- hexagonal BaAgP(0001)/trigonal SnSe₂(0001) stack: r2SCAN+rVV10 work of separation (WoS) 0.87 J/m^2, shortest interatomic distance across the interface 3.12 Å, dipole-induced potential shift at the interface -3.66 eV
- CsCl-type HoMg(100)/triclinic CaGe₂O₅(010) stack: r2SCAN+rVV10 (remark: this method failed a lab check: work of separation) work of separation (WoS) 4.04 J/m^2
- hexagonal La(0001)/face-centered cubic Pd(111) stack: r2SCAN+rVV10 work of separation (WoS) 4.25 J/m^2, shortest interatomic distance across the interface 2.52 Å, contact potential difference Φ(film) − Φ(substrate) -1.93 eV
- rhombohedral LiPb(101̄1)/hexagonal CdS(112̄0) stack: r2SCAN+rVV10 (remark: this method failed a lab check: work of separation) work of separation (WoS) 0.95 J/m^2
- orthorhombic Bi₂SiO₅(110)/cubic Cu₃TaS₄(110) stack: r2SCAN+rVV10 work of separation (WoS) 1.08 J/m^2, shortest interatomic distance across the interface 1.91 Å, dipole-induced potential shift at the interface -0.58 eV
- scheelite-type CaWO₄(001)/tetragonal Si₃Ge(112) [diamond structure (110)] stack: r2SCAN+rVV10 work of separation (WoS) 0.58 J/m^2, shortest interatomic distance across the interface 1.75 Å, dipole-induced potential shift at the interface -1.31 eV
- cubic Mo₃Ga(100)/hexagonal CdS(112̄0) stack: r2SCAN+rVV10 (remark: this method failed a lab check: work of separation) work of separation (WoS) 2.14 J/m^2
- CuAu(101) on a ZnF₂(110) substrate: r2SCAN+rVV10 (remark: this method failed a lab check: a work of adhesion's change between two substrates) interfacial cleavage energy 0.64 J/m^2, work of adhesion (capped at twice the metal surface energy) 0.64 J/m^2, Young–Dupré contact angle 123 °
- hexagonal Tm(0001)/tetragonal MoSi₂(110) stack: r2SCAN+rVV10 work of separation (WoS) 3.62 J/m^2, shortest interatomic distance across the interface 2.72 Å, contact potential difference Φ(film) − Φ(substrate) -0.57 eV
- tetragonal Hf₃Si₂(111)/orthorhombic RuP₂(001) stack: r2SCAN+rVV10 (remark: this method failed a lab check: work of separation) work of separation (WoS) 4.11 J/m^2
- Im-3m Cs(110) on P63mc InN(11-20): r2SCAN+rVV10 (remark: this method failed a lab check: work of separation) work of separation (WoS) 0.83 J/m^2
- Tl(0001) on a Ca-terminated CaSnO₃(010) substrate: r2SCAN+rVV10 (remark: this method failed a lab check: a work of adhesion's change between two substrates) interfacial cleavage energy 0.58 J/m^2, work of adhesion (capped at twice the metal surface energy) 0.58 J/m^2, Young–Dupré contact angle 77 °